DFT results

RPBE gives a single In adatom at an A step (with a square microfacet) of Pd(111) (remark: the slab's magnetism may be an artefact) an adsorption energy difference between the foot of the step and the terrace (step minus terrace, negative if the step is favored) of -0.583 eV.
LAK on r²SCAN geometries predicts that an O atom (bonded to 4 In; 2.90 Å from the defect) at an O vacancy (charge +2; the missing O was bonded to 2 In and 1 Ga; nearest metals Ga at 2.1 Å, In at 2.2 Å, In at 2.3 Å, In at 3.1 Å and Zn at 3.4 Å) in amorphous In-Ga-Zn oxide (In:Ga:Zn = 3:1:1) (remark: such values missed their lab check; a learned potential made the glass) has a C_Q (e²qQ/h) of ¹⁷O of -1.50 MHz.
LAK on r²SCAN geometries gives Zn₂SnO₄ (P₄₁₂₂) with Zr at 3.1×10²¹ cm⁻³ on 25% of Sn sites (neutral dopants on a regular lattice, r2SCAN cell of the dopant-free crystal, SOC off) (remark: not checked against measurements) a number of itinerant carriers in the host bands per dopant of 0.00.
DD-r²SCAN predicts that Cu on Zn's site next to N on O's site in wurtzite ZnO in P63mc (in its lowest form at each charge) (remark: not checked against measurements) has a lowest diagonal component of the elastic dipole tensor in its principal axes, for charge state -1 and a Fermi level at the valence band edge (positive if it swells the crystal) of -0.3 eV, a middle principal elastic dipole moment at charge -1, Fermi level at VBM (sign convention: positive expands the crystal) of 0.8 eV and a maximum eigenvalue of the elastic dipole tensor P_ij for q = -1 and E_F = E_VBM (positive = expansive) of 0.8 eV.
r²SCAN on HSE06 geometries gives the (Si_B + C_N) complex in hexagonal boron nitride (at the measured lattice, charge +1, spin 1/2, about Cs symmetry, nucleus: B with 2 N at 1.43 to 1.44 Å and 1 C at 1.51 Å, 1.51 Å from the atom with the most spin, mean of 2 alike) a ¹¹B quadrupolar coupling constant C_Q of 4.09 MHz and a net spin within the atom's Voronoi cell of 0.019 electrons.
HSE06 gives Ag_Ge in argutite (germanium oxide) (net spin moment: 2 μB for charge -1, 1 μB for charge -2) a (−1/−2) thermodynamic transition level above the valence band edge of 3.05 eV and a (−1/−2) thermodynamic transition level below the conduction band edge of 0.73 eV.
r2SCAN gives P_B at the B core of the 30° Shockley partial dislocation in boron phosphide in No. 216 (Burgers vector 1/6⟨112⟩, line along ⟨110⟩, glide plane (111), core structure: glide set, with its core atoms paired along the line, one defect per 12.8 Å of line) (remark: not checked against measurements) a charge transition level ε(+2/+1) in the bulk, relative to the VBM of 0.80 eV and a charge transition level ε(+1/0) in the bulk, relative to the VBM of 1.17 eV.
rev-vdW-DF2 predicts that the band of the Si-O stretch of OH bonded to Si (the higher in wavenumber of 2 such; one mode per cell) on β-Si3N4(0001) with 6.0 OH and 6.0 NH per nm² (1.5 nm² cell) (remark: such values missed their lab check in r2SCAN+rVV10) has a harm. freq. of 918 cm-1.
ωB97M-V//r²SCAN+rVV10 predicts that the reaction Al* + 3 F* + 2 HCOOH(g) → Al vacancy + AlF(HCOO)2(g) + 2 HF(g) at a top Al atom (originally bonded to 6 F) on α-AlF3(01-12) at its sixfold site (1.92 nm² cell) (remark: r2SCAN+rVV10 missed its lab check on which materials etch) has an overall reaction energy per atom removed of 5.31 eV.
rev-vdW-DF2 gives Si₂Cl₆* on Si-terminated IrSi(011) (b < a < c) at a preadsorbed Ir coverage of 19.1 nm⁻² (simulation cell of 1.57 nm² in the surface plane) (remark: this method missed its lab check on clean surfaces; the surface itself rearranges; it binds differently on the clean surface) an E_ads − E_ads(clean surface), positive if weaker of -0.29 eV.
RPBE ΔSCF on r²SCAN+rVV10 geometries gives a C atom (bonded to 3 H and C; one of 2 alike) of intact adsorbed iPrOH on pristine Al(111) (surface coverage 0.91 nm⁻²) (remark: its lab check passed, but had no case like this; the hole is probably overscreened in this small cell; a charge-transfer final state, so the main line may lie higher) a C 1s binding energy (referenced to the Fermi level, calibrated to one measured line) of 286.16 eV.
r²SCAN+rVV10//rev-vdW-DF2 predicts that the reaction Al(MeCp)* → Al* + (MeCp)* on Al-terminated D023-ZrAl3(110) (remark: the same calculation in rev-vdW-DF2 missed its lab check; DFT didn't follow the whole path) has an activation energy from the adsorbed reactant of 0.76 eV and a TS energy vs. gas-phase reactant of -1.48 eV.
r²SCAN ΔSCF on r²SCAN+rVV10 geometries predicts that a Zr atom (bonded to 4 Cl, and to 3 O of the surface) of intact adsorbed ZrCl4 on (111) facet of MgO, hydroxylated to 13.1 bridging OH per nm² (surface coverage 1.09 nm⁻²) (remark: its lab check passed, but had no case like this; its calibration, in a metal, may not carry over; less sure for a transition metal in a compound) has a Zr 3d5/2 binding energy (referenced to the vacuum level of the adsorbate-free surface, calibrated to one measured line) of 185.01 eV.
HSE06 predicts that Zn on Hf's site near the interface of amorphous HfO2 on amorphous InGa3Zn2O8 (0.1 Å into the amorphous InGa3Zn2O8 from interface 1, at a site bonded to 6 O) (remark: one site in one model; a metastable level; includes a wider rearrangement of the stack; involves a charge at which the stack's own anions bond to each other; not converged with the cell's size; this method missed its lab check) has an E(+1/0) − E_V, with E_V of amorphous InGa₃Zn₂O₈ of 1.76 eV, a (+1/0) charge transition level below the CBM of amorphous InGa₃Zn₂O₈ of 1.10 eV, an E(+1/0) − E_V, with E_V of amorphous HfO₂ of 1.21 eV and a (+1/0) charge transition level below the CBM of amorphous HfO₂ of 4.35 eV.
ωB97M-V//ωB97X-D3(BJ) gives an intermediate of the gas-phase reaction between WF₆ and Si(NH₂)(OSiH₃)₃ giving W(NH₂)F₅ and SiF(OSiH₃)₃ (singlet, with both the old and the new bonds; second reactant: a molecular model of an amino group on oxide; surface modeled: silicon oxynitride) (remark: not checked against measurements) an enthalpy minus the summed enthalpies of the isolated reactants, all at 298 K of 26.0 kJ/mol.
BEEF-vdW on rev-vdW-DF2 geometries predicts that an ordered monolayer of the thiol C10H5F17S (R-SH → RS* + H*, R = 1H,1H,2H,2H-perfluorodecyl, H* on a surface anion) on adsorbate-free GaN(10-10) (remark: not checked against measurements; a small difference, which magnifies errors) has an incremental reaction energy per added molecule (2.03 → 2.43 nm⁻², negative if exothermic) of -3.9 eV and an incremental reaction energy per added molecule (2.43 → 3.04 nm⁻², negative if exothermic) of -3.5 eV.
HSE06 predicts that Li on Ga's site next to Ti on Ga's site in beta-Ga2O3 in C2/m (charge +2, spin 3/2, on the Ga site with 4 O at a mean 1.84 Å and the Ga site with 6 O at a mean 2.00 Å, about Cs symmetry) (remark: the ground state is unsure) has a total spin-up minus spin-down population of the Ga atoms of -0.06 electrons, a total spin-up minus spin-down population of the Li atoms of -0.01 electrons, a total spin-up minus spin-down population of the O atoms of 3.06 electrons and a total spin-up minus spin-down population of the Ti atoms of 0.00 electrons.
transition-state theory on PBEsol gives a single Cu atom adsorbed at the B step edge (triangular microfacet) of Zr(0001) (remark: the same calculation in r2SCAN+rVV10 missed its lab check on barriers; the prefactor is assumed, and may be tenfold off) a step-edge exchange rate per path for adatom descent at 25 °C of 1e+08 s⁻¹, a step-edge exchange rate per path for adatom descent at 100 °C of 7.3e+08 s⁻¹, a step-edge exchange rate per path for adatom descent at 250 °C of 6.9e+09 s⁻¹ and a step-edge exchange rate per path for adatom descent at 400 °C of 2.4e+10 s⁻¹.
r2SCAN gives a free-standing 1.13 nm thick (10-11) film of NbSi2 in P6222 (29 atomic layers, both faces Si-terminated and cut 0.67 Å above the next Si layer) (remark: partly reconstructed from the ideal cut) a DOS at E_F of 0.319 states/(eV atom).
transition-state theory on PBEsol with r²SCAN+rVV10's prefactor gives a single Rh atom adsorbed at the B step edge (triangular microfacet) of Ag(111) (remark: the same calculation in r2SCAN+rVV10 missed its lab check on barriers; the adatom is metastable, as it's lower once it enters or rearranges the surface; only a scale, as the barrier is under 3 kT) a k_terrace per path for hopping (T = 25 °C) of 4.3e+11 s⁻¹, a k_terrace per path for hopping (T = 100 °C) of 5.8e+11 s⁻¹, a k_terrace per path for hopping (T = 250 °C) of 8.3e+11 s⁻¹ and a k_terrace per path for hopping (T = 400 °C) of 1e+12 s⁻¹.
ωB97M-V//ωB97X-D3(BJ) predicts that the gas-phase protolysis MoCp2Cl2 + CH3OH → Mo(CH3O)Cp2Cl + HCl (remark: this method missed its lab check on activation energies) has a singlet TS enthalpy relative to isolated reactants (T = 298 K) of 91.3 kJ/mol.
PBE0-D3(BJ) on r²SCAN+rVV10 geometries gives the reaction La-O + NH3 → La-NH2 + H-O of one molecule with one La-O bond in amorphous La2O3 (at one 3.6 Å bond picked for a low transition state and for a low product, with the attacked La bonded to 6 O, and the leaving O to 4 La at angles of 75°, 89°, 133° and 148° to the bond) (remark: a learned potential made the glass; the molecule falls apart with no barrier; the attacked bond doesn't fully break) a calculated Γ-point electronic gap of the cell in the reaction's final state of 5.58 eV.
r2SCAN predicts that a Ga atom (neighbours O at 1.80, 1.85, 1.88 and 1.93 Å; nearest metal Ga at 2.76 Å; 2.39 Å from the defect) at an O vacancy (charge +2; the missing O was bonded to 2 Ga and 1 Zn; nearest metals Ga at 2.0 Å, Ga at 2.4 Å, Zn at 2.9 Å, Ga at 3.0 Å and Zn at 3.7 Å) in amorphous Ga-Zn oxide (Ga:Zn = 2:1) (remark: such values missed their lab check; a learned potential made the glass; includes a lasting rearrangement of the glass) has a ⁷¹Ga quadrupole coupling constant (C_Q) of -17.0 MHz and a η_Q of 0.85.
r²SCAN-D4/SMD//B3LYP-D4 with no outer waters gives the formation of [WO₃(C₂H₃NO₂)]²⁻ from [WO₄]²⁻ and C₂H₅NO₂ in aqueous solution with release of H₂O (ligand, in any protonation state: acetohydroxamate) (remark: not checked against measurements, and ωB97M-V/SMD's mean absolute error on binding constants is 9.3 log units) a decimal logarithm of the equilibrium constant K at 25 °C of 2.3.